First-principles data

* rhombohedral bismuth ferrite: MS2 (remark: not the ground state) magnetization M 0.20 μB per atom; vs lab value: BiFeO3 (perovskite): saturation moment per atom 0.01 μB (in a saturating field, 5 K, weak ferromagnetism of canted antiferromagnet, epitaxial film, SQUID magnetometry)
* VHfO4 [No. 7], (001)-plane biaxial strain: -3%, cell clamped out of plane: r²SCAN magnetization M 0.17 μB per atom
* Bi4CrMo [No. 5], under uniaxial strain of +2% in the [001] direction: PBEsol magnetization M 0.00 μB per atom
* beta-manganese pyrovanadate, +2% equibiaxial strain in (100): B3LYP magnetization M 0.91 μB per atom
* MnGeO3 [R3c], at 2.5 GPa: PBEsol (remark: not the ground state) magnetization M 1.00 μB per atom
* L10 FeNi [No. 123], under 5 GPa: PBE magnetization M 1.55 μB per atom; vs lab value: Fe0.5Ni0.5 (alloy, Fm-3m) at ambient pressure: saturation moment per atom 1.56 μB (single crystal, 300 K, disordered, volume magnetization)
* orthorhombic iron(II) selenide [No. 67], +0.75% equibiaxial strain in (001): r2SCAN+rVV10 magnetization M 0.00 μB per atom
* ZrTi2VO8 [Cm]: r²SCAN magnetization M 0.08 μB per atom